Calculated properties

α-aluminium oxide, C_Al center, charge +3, C1 but nearly C3 symmetry, local vibrational mode: the 3rd highest of 3, mostly of atoms other than the defect's C; r²SCAN (remark: its lab check passed, but had no case like this); harmonic vibrational frequency 1046 cm-1
reactant-side complex (HF + Si(NH2)(OSiH3)3 → NH3 + SiF(OSiH3)3, gas phase), singlet; second reactant: a molecular model of an amino group on oxide; surface modeled: silicon oxynitride; ωB97X-D3(BJ); r(Si–F) for the bond made in the reaction 3.16 Å; Mayer bond order for the silicon–fluorine bond established in the course of the reaction 0.08
diamond-cubic germanium (space group Fd-3m), Rh_Ge center; HSE (remark: a further charge may be stable; this method missed its lab check); lowest charge state that is stable -1 e
reaction MoCp(CO)2(NO)(g) + 3/2 O2(g) → Mo(s) + HCN(g) + 6 CO(g) + 2 H2(g); rev-vdW-DF2 (remark: this method missed its lab check, putting depositions too far uphill); reaction energy (electronic) 0.67 eV; reaction free energy ΔG(T = 200 °C, p_i = 1 bar for each gas) -4.65 eV; reaction free energy ΔG(T = 300 °C, p_i = 1 bar for each gas) -5.60 eV; reaction free energy ΔG(T = 400 °C, p_i = 1 bar for each gas) -6.56 eV
InP (space group F-43m), in compression along [110], other stresses relaxed; r²SCAN (remark: past the first instability in r2SCAN); deformation energy (14% compressive strain) 182.8 meV/atom; deformation energy (16% compressive strain) 247.3 meV/atom; deformation energy (18% compressive strain) 323.4 meV/atom; deformation energy (19% compressive strain) 367.0 meV/atom; deformation energy (20% compressive strain) 407.0 meV/atom; deformation energy (20.5% compressive strain) 427.4 meV/atom
wurtzite AlN containing 16.7 at.% gadolinium relative to total cations, film orientation (0001), biaxial strain -2%, one Al40Gd8N48 SQS, switching path: uniform, via layered hexagonal; r2SCAN+rVV10 (remark: this method missed its lab check; real films switch at far lower fields); E_c,int from the path's maximum slope, forward direction 47.2 MV/cm; intrinsic E_c from the steepest slope of the path (backward) 46.2 MV/cm
ClF3 adsorbed on amorphous SiO2 with 4.1 Si-CH3 per nm², coverage 0.69 per nm², intact; ωB97M-V//r2SCAN+rVV10 (remark: not checked against measurements; one small patch, and a learned potential made the glass; at best metastable, as a reacted form is lower in r2SCAN+rVV10); energy of adsorption, negative when adsorption is favorable -0.47 eV
the reaction CH3C(CH)OH* → CH3C(C)OH* + H* on Ir(211); harmonic transition-state theory on rev-vdW-DF2 (remark: this method missed its lab check on barriers); lg(k_fwd/s⁻¹) at 200 °C 6.2; lg(k_fwd/s⁻¹) at 300 °C 7.3; lg(k_fwd/s⁻¹) at 400 °C 8.2; 300 °C reverse rate constant per site at unit coverages, log10(k/s⁻¹) 3.8
the aqueous cleavage of the Si-O bond of SiF3-OSi(OH)F2 (a cluster model of SiO2) by H3PO4, 3 further explicit waters, etchant at 1 mol/L, associative path; ωB97M-V/SMD//B3LYP-D4 (remark: this method missed its lab check); gas-phase electronic contribution to the activation free energy at 25 °C 122.6 kJ mol⁻¹; continuum solvation contribution to the Gibbs energy of activation at 25 °C -83.5 kJ mol⁻¹; zero-point correction to the Gibbs free energy barrier at 25 °C 4.4 kJ mol⁻¹; thermal enthalpy contribution to ΔG‡ at 25 °C -3.0 kJ mol⁻¹; activation entropy term −TΔS‡ at 25 °C 7.2 kJ mol⁻¹
diamond cubic elemental silicon, I_Si center; DD-RSH-CAM; ZPL position for electron capture by a center of charge +2 0.75 eV; lattice relaxation energy for electron capture by the +2 charge state 0.04 eV; peak emission energy E_em for electron capture at charge +2 (if radiative) 0.70 eV; luminescence band width at 300 K for capture of an electron by the defect with charge +2 0.11 eV
the transition state of the gas-phase reaction NH3 + cyclo[OSiH2OSiH2OSiH2] → NH2SiH2OSiH2OSiH2OH, singlet path; second reactant: a molecular model of a siloxane ring of three Si; surface modeled: silica; ωB97X-D3(BJ); Si-N distance (forming bond) 1.86 Å; Mayer bond order between the bond-forming Si and N atoms 0.82
gas-phase reaction Ru(Me-amd)2(CO)2 → Ru(Me-amd)(CH3)(CO)2 + CH3NCNCH3, Me-amd: N,N'-dimethylacetamidinate; RPBE//PBE0-D3(BJ) (remark: not checked against measurements); ΔH_r(T = 298 K) 116.8 kJ mol⁻¹
gas-phase ion-pair dissociation e⁻ + MoH2Cl3 → MoHCl3⁺ + H⁻ + e⁻; CCSD(T)//ωB97X-D3(BJ) (remark: not checked against measurements); 0 K thermochemical threshold energy 10.08 eV
amorphous Si3N4 with 4.3×10¹⁴ cm⁻² NH2 and 4.3×10¹⁴ cm⁻² NH, reaction AlH3(NMe3) → AlH3* + NMe3 (AlH3(NMe3) = trihydrido(trimethylamine)aluminium), 1.16 nm² surface unit cell, gas-phase pressure of 10 Pa; transition-state theory on optB88-vdW//r2SCAN+rVV10 (remark: not checked against measurements; its edge-sharing tetrahedra may be unusually reactive; one patch of a glass that a learned potential made; the slab has a lower form); Arrhenius activation energy for product desorption into the gas phase at 250 °C 0.56 eV; 250 °C desorption rate constant of the gaseous product, as log10(k/s⁻¹) 10.4
the reaction COH* → OH* + C* on Co/Si-terminated CoSi2(110); harmonic transition-state theory on rev-vdW-DF2 (remark: this method missed its lab check on barriers; the surface itself rearranges); lg(k_fwd/s⁻¹) at 200 °C 1.1; lg(k_fwd/s⁻¹) at 300 °C 3.1; lg(k_fwd/s⁻¹) at 400 °C 4.5; 300 °C reverse rate constant per site at unit coverages, log10(k/s⁻¹) -4.0
isolated slab with 5 metal-atom layers built from bulk P21/c ZrO2 in the (111) orientation, 4 HF adsorbed on each surface per 49 Å² cell; r2SCAN+rVV10 (remark: not checked against measurements); average bond length d_avg of surface O coordinated to 4 metal atoms 2.20 Å; mean net Bader charge of surface O coordinated to 4 metal atoms -1.35 e; average M–OH bond length for surface OH coordinated to 2 cations 2.14 Å; average q_Bader of surface OH bound to 2 cations -0.65 e; average M–OH bond length for surface OH coordinated to 3 cations 2.27 Å; average q_Bader of surface OH bound to 3 cations -0.68 e
ligand redistribution Co(CH2CHCH2)(CO)3(g) + SiH2Cl2(g) → CoCl(CO)3(g) + SiH2ClCH2CHCH2(g); transition-state theory with Eckart tunneling on r2SCAN-D4//ωB97X-D3(BJ) (remark: not checked against measurements; needs a change of spin, so may be far slower); log10 of the high-pressure-limit rate constant (cm³ molecule⁻¹ s⁻¹) for the triplet pathway at 100 °C -38.6; log10 of the high-pressure-limit rate constant (cm³ molecule⁻¹ s⁻¹) for the triplet pathway at 200 °C -33.3; log10 of the high-pressure-limit rate constant (cm³ molecule⁻¹ s⁻¹) for the triplet pathway at 300 °C -29.8; log10 of the high-pressure-limit rate constant (cm³ molecule⁻¹ s⁻¹) for the triplet pathway at 400 °C -27.3
clean Ru(0001) surface, Co atom (in C6H5CoO; bonded to 6 C, and to 3 Ru of the surface) of reacted CoCp(CO)2 (split into C6H5CoO (on Ru) and CO (on Ru)), coverage 0.99 × 10¹⁴ cm⁻²; r2SCAN+rVV10 (remark: other products may be lower); shortest Co–C bond 1.79 Å; largest bond length d(Co–C) 2.09 Å; minimum Co–Ru bond distance to the substrate 2.48 Å; d_max(Co–Ru) to the surface 2.60 Å; height h above the top non-H atom of the adsorbate-free slab 2.0 Å
substitutional N on the O site in amorphous In-Zn-O (In:Zn = 1:1), on a threefold O site with Zn (1.87, 1.95 Å) and In (2.03 Å) neighbors in the defect-free host, Fermi energy at the conduction band edge, with respect to ½N2 and ½O2; HSE06 (relaxed in HSE06) (remark: a learned potential made the glass; not checked against measurements, and a related check on crystals missed; one site in one model); E_form, charge state +1 4.95 eV; E_form, charge state 0 4.40 eV
isolated O⁰–Zr⁰ atom pair, lowest electronic state found, relative to the separated-atom limit; scalar-relativistic MP2 (remark: not checked against measurements; less sure, as one determinant describes the pair poorly); E_int at R = 0.7 Å 218.3 eV
amorphous InGaZnO4 generated with a cooling rate of 270 K/ps, O atom (bonded to 1 In, 1 Ga and 1 Zn at 1.82 to 2.11 Å), quenched sample no. 7, free of defects; r2SCAN with semicore states (remark: such values missed their lab check; a learned potential made the glass); ¹⁷O QCC (C_Q) 3.95 MHz
a C dangling bond (backed by three C, a C on a Si site of the top layer) near the interface of SiO2 on the polar faces of 4H-SiC (model 4), 0.9 Å into the 4H-SiC from interface 1, the Si face, (0001), of 4H-SiC against SiO2, total charge 0, reaction: among the atoms of C• + NH3, a step that breaks Si-N and forms C-N; RPBE (remark: one path at one site in one model; a more direct path may be much lower; not checked against measurements); energy barrier from the initial state to the transition state 0.41 eV
clean TiN(100), MoCl5 adsorbed on a full inhibitor layer of hexafluoroacetylacetone (enol) (bound by Hhfac → C5HO2F6* + ½ H2; 2.8 per nm²), less one molecule per cell,, 1.78 nm² of surface per supercell; r2SCAN+rVV10; shortest distance from the molecule's Cl to the surface's Ti 2.36 Å; vertical position of the precursor's Mo atom relative to the topmost non-hydrogen atom of the unperturbed layer, positive above -3.1 Å; Bader charge of the adsorbate -1.21 e
an isolated pair of neutral Kr atoms, lowest electronic state found, relative to the separate atoms; scalar-relativistic PBE0 (remark: the same calculation in r2SCAN missed its lab check on noble gases' repulsion below 80 eV); E_int at R = 3.5 Å 0.044 eV; E_int at R = 3.75 Å 0.011 eV